Simulation summary

With PET-MAD, in a cluster expansion on structures that the potential relaxed and DFT didn't, we obtain for tetragonal silver magnesium tin selenide (Ag₂MgSnSe₄) [I4̄, #82] (pair: Ag Mg) an order–disorder transition temperature from an MLIP-based cluster expansion of 700 K, a T for full site disorder (MLIP-based CE) of 1480 K, a cluster-expansion antisite content at 1000 K based on a machine-learning force field of 57.1 % and an ordering energy from an MLIP-based cluster expansion of 21 meV/atom.
With PET-MAD, in a cluster expansion on structures that the potential relaxed and DFT didn't, we obtain for wurtzite-stannite Cu₂HgSiS₄ (pair: Cu Hg) an order–disorder transition temperature from an MLIP-based cluster expansion of 1150 K, a T for full site disorder (MLIP-based CE) of 3610 K, a cluster-expansion antisite content at 1000 K based on a machine-learning force field of 17.6 % and an ordering energy from an MLIP-based cluster expansion of 25 meV/atom.
Calculations on orthorhombic tungsten manganese boride (WMn₂B₄) [Immm, #71] (pair: Mn W) with PET-OMATPES, in a cluster expansion on structures that the potential relaxed and DFT didn't yield an order–disorder transition temperature from an MLIP-based cluster expansion of 1930 K, a cluster-expansion antisite content at 1000 K based on a machine-learning force field of 4.9 % and an ordering energy from an MLIP-based cluster expansion of 48 meV/atom.